Simulation summary

When a neutral oxygen interstitial in BeO (beryllia) (space group P6₃/m, hexagonal) (36-atom simulation cell) is calculated with DFT (PBEsol), the calculated max. energy gap near E_F is 5.157 eV and the calculated gap between the highest occupied and lowest unoccupied levels is 5.157 eV. Experiment gives undoped BeO (wurtzite, P63mc) a band gap of 10.63 eV (77 K, direct). When Sr₃As₂ (strontium arsenide) (space group P3̄m1, trigonal) is calculated with HSE06 hybrid DFT, the calculated max. energy gap near E_F is 1.140 eV and the calculated gap between the highest occupied and lowest unoccupied levels is 1.140 eV. We ran HSE06 hybrid DFT on chlorine on the fluorine site in CaNiF₆ (calcium nickel fluoride) (space group R3̄, rhombohedral) (1 out of 24) and found that its calculated max. energy gap near E_F is 2.924 eV and its calculated gap between the highest occupied and lowest unoccupied levels is 2.924 eV. We ran LC-ωPBE on a neutral bromine-site vacancy (site 2 of 2) in NaLiSn₂Br₆ (sodium lithium tin bromide) (space group R3, rhombohedral) (30-atom simulation cell) (remark: doubtful) and found that its calculated max. energy gap near E_F is 5.456 eV.